Calculated properties

Compound; Symmetry; Case; Theory; Result
Ni3AuSb8; R-3, no. 148; neutral Sb on the Au site, cell size N_atoms = 48; r2SCAN+rVV10; density of states within about 0.4 eV of the Fermi level 0.378 states/eV per atom
ZrCu4Zn; F-43m, no. 216; -; r2SCAN+rVV10; density of states within about 0.4 eV of the Fermi level 0.325 states/eV per atom
Sc3Ir2Cu; P4/mmm; neutral Sc vacancy (8-fold site), 24-atom cell; HSE06 hybrid DFT; density of states within about 0.4 eV of the Fermi level 0.419 states/eV per atom
Pd4CuNiIn6; I4/mmm, no. 139; -; r2SCAN meta-GGA; "density of states within about 0.4 eV of the Fermi level 0.283 states/eV per atom; energy of mixing from Pd2CuIn3 and Pd2NiIn3 in the P4/mmm structure -1.347 meV/atom"
La2Pt2NiPd7; C2/m, no. 12; -; DFT (PBEsol); "density of states within about 0.4 eV of the Fermi level 0.787 states/eV per atom; shear modulus (Hill average) 60.66 GPa; Young's modulus (Hill average) 161.7 GPa; highest zone-centre vibration of the computed cell 277.1 cm⁻¹; energy of mixing from LaPtPd4 and LaPtNi4 in the Cmmm structure 2.904 meV/atom; Poisson's ratio (Hill average) 0.332"
K3Na3Nb8P5O35; R32, no. 155; -; HSE06 hybrid DFT; density of states within about 0.4 eV of the Fermi level 0.117 states/eV per atom
Pd5Cu2Sb; Fmmm, no. 69; Mn on the Cu site, site fraction 1/8; DFT (PBEsol); "density of states within about 0.4 eV of the Fermi level 0.517 states/eV per atom; spin polarisation near the Fermi level 4.29 %; net spin moment of the cell 4.673 μB; largest spin moment on one atom 3.900 μB"
FeRuRh8Ni2; Cm; -; DFT (PBEsol); "density of states within about 0.4 eV of the Fermi level 1.399 states/eV per atom; spin polarisation near the Fermi level 4.21 %; largest spin moment on one atom 2.899 μB; energy of mixing from RuRh4Ni and FeRh4Ni in the Amm2 structure -3.260 meV/atom"
AgAu2InSb2; P-4m2, no. 115; -; r2SCAN meta-GGA; density of states within about 0.4 eV of the Fermi level 0.344 states/eV per atom
HfMnPd6; P63/mmc, no. 194; Cr on the Mn site, 25% Cr-doped; DFT (PBEsol); "density of states within about 0.4 eV of the Fermi level 0.710 states/eV per atom; spin polarisation near the Fermi level 21.83 %; net spin moment of the cell 14.05 μB; largest spin moment on one atom 3.869 μB"
YGeBi; Cmcm, no. 63; neutral Y on the Bi site, cell size N_atoms = 30; r2SCAN+D3(BJ); density of states within about 0.4 eV of the Fermi level 0.381 states/eV per atom
PdPt11Te6; P1, no. 1; two solute atoms near each other; optB88-vdW; density of states within about 0.4 eV of the Fermi level 0.464 states/eV per atom
SnGe9; I-4m2, no. 119; Si on the Sn site, site fraction 1/5; DFT-LDA; density of states within about 0.4 eV of the Fermi level 0.034 states/eV per atom
TiWRu3Co3; P4mm; -; optPBE-vdW; density of states within about 0.4 eV of the Fermi level 1.127 states/eV per atom
IrPt; P4/nmm; neutral Ir vacancy, 32-atom cell; HSE06 hybrid DFT; density of states within about 0.4 eV of the Fermi level 0.753 states/eV per atom
BeCuSeTe; Cc, no. 9; -; vdW-DF-cx; density of states within about 0.4 eV of the Fermi level 0.555 states/eV per atom